Computed values

Compound, Symmetry, System, Functional, Result
ordered Ta₀.₅Nb₀.₅C, "P6̄, no. 174", at 2 GPa, GGA-PBE, D(E) averaged from about 0.4 eV below to about 0.4 eV above EF 0.577 states/eV per atom
ordered Hf₀.₂₅Zr₀.₇₅O₂, "P1, no. 1", -, GLLB-SC, theoretical Eg (direct) 6.708 eV